Computed values

formula; case; functional; shortest Hf–O bond length [angstrom]; maximum Hf–O bond length [angstrom]; length of the Hf-N bond to the adsorbed species [angstrom]
surface-hydroxylated m-HfO2(001) (7.6 OH_br/nm²); "surface Hf atom (bonded to 6 O, and to N of the adsorbate; 1.1 Å below the adsorbate-free surface's top heavy atom) beside intact adsorbed N2H4, θ = 0.95 nm⁻²"; r²SCAN+rVV10; 1.99; 2.25; 2.47